Task: estimate the AM05 result for dinickel boride (space group I4/mcm).
Answer: computed band gap 0.00 eV
In the lab, Ni2B (I4/mcm) shows a band gap of 0 eV (metallic, no gap).

Task: estimate the DFT-PBEsol result for ordered Zn₀.₂₅Cd₀.₇₅S (space group P4̄3m).
Answer: polycrystalline shear wave velocity 2.086 km s⁻¹ and Debye temperature Θ_D from the average sound velocity 244.8 K

Q: What does PBEsol on HSE06 bands + SOC give for cooperite (platinum monosulfide) (-0.5% uniaxial strain along [001])?
A: The directionally averaged electron mobility at 300 K is 373.8 cm2/V·s, the electron mobility along the stress direction at 300 K is 606.5 cm2/V·s and the mean electron mobility transverse to the applied stress at 300 K is 257.5 cm2/V·s.

Q: What does DFT-r2SCAN give for boron nitride (space group Fmm2) (-0.5% biaxial strain in the (010) plane)?
A: The computed band gap is 3.96 eV.
When unstrained BN (phase not stated) is measured, the band gap is 6.4 eV (300 K, indirect).

Q: What does DFT (LDA) give for WSi (space group Pm-3m) (remark: without LO-TO splitting)?
A: The ω_max(Γ) is 284 1/cm.

Q: What does DFT-r2SCAN give for ZrCu (space group P4/nmm)?
A: The ΔH_f is -0.13 eV per atom.

Task: estimate the SevenNet-l3i5+D3(BJ) (machine-learned potential) result for ordered In₀.₅Ga₀.₅N (space group P4̄m2) (+2% biaxial strain in the (110) plane).
Answer: energy difference ΔE with respect to the unstrained lattice 5.279 meV atom⁻¹ and mean in-plane stress (negative in compression) 3.076 GPa

Task: estimate the DFT-PBEsol result for wurtzite AlN (space group P63mc).
Answer: bulk modulus B 202 GPa
As measured, it has a bulk modulus of 210 GPa (wurtzite, 300 K).